Calculated properties

Compound; Symmetry; System; Functional; Result
Y2Ir2O7; Fd-3m; Sb substituting for Ir, 1 in 8; DFT-r2SCAN; electronic density of states near the Fermi level (within about 0.4 eV) 0.355 states/eV per atom
tetragonal WO3; P4/ncc; In replacing W, In doping level: 12.5%; DFT-r2SCAN; "a-axis lattice constant 5.394 angstrom; c lattice constant 7.901 angstrom; doped-site bond distance d_avg, averaged over the 5 nearest neighbours 2.060 angstrom; lattice volume change on a per-atom basis 6.176 %"